First-principles data

Formula  Symmetry  Method  Result
TiMo2C2  P-3m1  r2SCAN meta-GGA  logarithmic average phonon frequency ω_log in r2SCAN 31.6 meV; defect-free London length λ_L with the r2SCAN functional 52 nm; coherence length ξ of the defect-free superconductor calculated with the r2SCAN functional 488 nm; r2SCAN superconducting gap anisotropy on the Fermi surface 59 %; twice the first moment of the Eliashberg function α²F(ω) in r2SCAN 912 meV²; thermodynamic critical field μ₀H_c(T = 0 K) 10 mT
TlCu4TeSe2  P4/mmm  r2SCAN meta-GGA  logarithmic average phonon frequency ω_log in r2SCAN 9.7 meV; λ⟨ω²⟩ 24 meV²